When Sb substituting for Sn in Nb3Mo3SnGe [R3] (1 in 4) is calculated with r²SCAN, the density of states within about 0.4 eV of the Fermi level is 0.422 states/eV per atom.